Calculated properties

AgAuCa (space group Imma, No. 74); DFT (PBEsol); longitudinal sound speed in the polycrystalline material: 3.503 km s⁻¹; polycrystalline transverse sound velocity: 1.621 km s⁻¹; Debye temperature ΘD from the average sound velocity: 197.5 K
Cl₅IIn₄Na₂ (space group C2/m, No. 12); PET-OMat-S (machine-learned potential) (remark: doubtful: the cell and its end members may not have kept one structure); alloy formation enthalpy from the Immm parent compounds NaIn₂I₃ and NaIn₂Cl₃: 6.227 meV/atom
Ge₄Mg₃O₁₂Zn (space group C2, No. 5); rigid-ion Morse (force field); G_Hill: 42.81 GPa; isotropic Young's modulus in the Voigt–Reuss–Hill (VRH) scheme: 104.3 GPa; highest Γ-point phonon frequency of the simulation cell: 919.1 cm⁻¹; Hill-averaged Poisson ratio: 0.218; longitudinal sound speed in the polycrystalline material: 5.131 km s⁻¹; polycrystalline transverse sound velocity: 3.083 km s⁻¹
ottemannite tin sesquisulfide (space group Pnma, No. 62), under biaxial strain of -0.5% in the (001) plane; DFT (r2SCAN); theoretical Eg (direct): 0.938 eV